## cubic DyMg$_3$ (Fm$\bar{3}$m, cubic)
DFT (r2SCAN) results
unscreened plasma energy of free electrons: 4.77 eV
lowest plasmon: 11.46 eV
plasmonic quality −ε1/ε2 at 633 nm: 0.12
sunlight absorbed by an opaque piece: 38 %
daylight through a 10 nm film: 24 %
mean interband ε2 from 800 to 2500 nm: 29

## tetragonal ordered MgHf$_{0.5}$Zr$_{4.5}$ (P4/mmm, tetragonal)
DFT (r2SCAN) results
unscreened plasma energy of free electrons: 2.73 eV
least unscreened plasma energy over polarisations: 2.19 eV
lowest plasmon: 15.93 eV
plasmonic quality −ε1/ε2 at 633 nm: 0.29
sunlight absorbed by an opaque piece: 36 %
daylight through a 10 nm film: 23 %

## orthorhombic NiAl (Pmmn, orthorhombic)
DFT (r2SCAN) results
unscreened plasma energy of free electrons: 5.49 eV
least unscreened plasma energy over polarisations: 5.15 eV
lowest plasmon: 18.02 eV
sunlight absorbed by an opaque piece: 42 %
daylight through a 10 nm film: 35 %
width of hyperbolic range: 0.00 eV

## Ca2Cu2Ga3 (C2/m)
DFT (r2SCAN) results
unscreened plasma energy of free electrons: 4.64 eV
least unscreened plasma energy over polarisations: 3.93 eV
lowest plasmon: 12.83 eV
plasmonic quality −ε1/ε2 at 633 nm: 0.30
sunlight absorbed by an opaque piece: 38 %
daylight through a 10 nm film: 24 %

## orthorhombic Ba$_2$AlGe (Amm2, orthorhombic)
DFT (r2SCAN) results
unscreened plasma energy of free electrons: 1.64 eV
least unscreened plasma energy over polarisations: 0.68 eV
lowest plasmon: 9.81 eV
interband onset: 0.30 eV
sunlight absorbed by an opaque piece: 58 %
daylight through a 10 nm film: 34 %

## orthorhombic CaLaSi$_3$ (Cmcm, orthorhombic)
DFT (r2SCAN) results
unscreened plasma energy of free electrons: 3.21 eV
least unscreened plasma energy over polarisations: 2.36 eV
lowest plasmon: 13.92 eV
plasmonic quality −ε1/ε2 at 633 nm: 0.03
sunlight absorbed by an opaque piece: 47 %
daylight through a 10 nm film: 39 %

## tetragonal LaTiTaGe$_2$ (I$\bar{4}$m2, tetragonal)
DFT (r2SCAN) results
unscreened plasma energy of free electrons: 3.34 eV
least unscreened plasma energy over polarisations: 2.88 eV
lowest plasmon: 15.71 eV
sunlight absorbed by an opaque piece: 50 %
daylight through a 10 nm film: 26 %
width of hyperbolic range: 0.00 eV

## orthorhombic BaLa$_3$Al$_2$ (Pmc2$_1$, orthorhombic)
DFT (r2SCAN) results
unscreened plasma energy of free electrons: 1.89 eV
least unscreened plasma energy over polarisations: 1.57 eV
lowest plasmon: 10.53 eV
plasmonic quality −ε1/ε2 at 633 nm: 0.16
sunlight absorbed by an opaque piece: 39 %
daylight through a 10 nm film: 21 %

## orthorhombic Sc$_3$Pt$_3$Zn (Cmcm, orthorhombic)
DFT (r2SCAN) results
unscreened plasma energy of free electrons: 3.48 eV
least unscreened plasma energy over polarisations: 2.04 eV
lowest plasmon: 12.43 eV
plasmonic quality −ε1/ε2 at 633 nm: 0.29
sunlight absorbed by an opaque piece: 41 %
daylight through a 10 nm film: 33 %

## tetragonal Sr$_2$MgAg$_4$Ge$_3$ (P$\bar{4}$m2, tetragonal)
DFT (r2SCAN) results
unscreened plasma energy of free electrons: 4.36 eV
least unscreened plasma energy over polarisations: 3.96 eV
lowest plasmon: 12.31 eV
plasmonic quality −ε1/ε2 at 633 nm: 0.56
sunlight absorbed by an opaque piece: 40 %
daylight through a 10 nm film: 41 %

## LuSn2 (Cmcm)
DFT (r2SCAN) results
unscreened plasma energy of free electrons: 5.44 eV
least unscreened plasma energy over polarisations: 4.69 eV
lowest plasmon: 14.43 eV
plasmonic quality −ε1/ε2 at 633 nm: 0.23
sunlight absorbed by an opaque piece: 35 %
daylight through a 10 nm film: 23 %

## Ba2Cu12Zn5 (R-3m)
DFT (r2SCAN) results
unscreened plasma energy of free electrons: 4.38 eV
least unscreened plasma energy over polarisations: 4.14 eV
lowest plasmon: 10.85 eV
plasmonic quality −ε1/ε2 at 633 nm: 1.3
sunlight absorbed by an opaque piece: 26 %
daylight through a 10 nm film: 35 %

## tetragonal LaRh$_2$Zn$_2$B (P4/mmm, tetragonal)
DFT (r2SCAN) results
unscreened plasma energy of free electrons: 3.14 eV
least unscreened plasma energy over polarisations: 2.87 eV
lowest plasmon: 9.21 eV
sunlight absorbed by an opaque piece: 47 %
daylight through a 10 nm film: 28 %
width of hyperbolic range: 0.00 eV

## monoclinic Au$_4$ZnIn (P2$_1$/m, monoclinic)
DFT (r2SCAN) results
unscreened plasma energy of free electrons: 6.85 eV
least unscreened plasma energy over polarisations: 6.60 eV
plasmonic quality −ε1/ε2 at 633 nm: 1.3
sunlight absorbed by an opaque piece: 22 %
daylight through a 10 nm film: 29 %
width of hyperbolic range: 0.00 eV

## monoclinic ZrTeS (Pm, monoclinic)
r²SCAN+rVV10 results
unscreened plasma energy of free electrons: 2.93 eV
least unscreened plasma energy over polarisations: 0.69 eV
lowest plasmon: 18.69 eV
sunlight absorbed by an opaque piece: 61 %
daylight through a 10 nm film: 40 %
width of hyperbolic range: 0.76 eV

## tetragonal FeCo$_8$ (I4/mmm, tetragonal)
DFT (r2SCAN) results
unscreened plasma energy of free electrons: 7.15 eV
least unscreened plasma energy over polarisations: 7.05 eV
lowest plasmon: 12.20 eV
plasmonic quality −ε1/ε2 at 633 nm: 0.40
sunlight absorbed by an opaque piece: 30 %
daylight through a 10 nm film: 21 %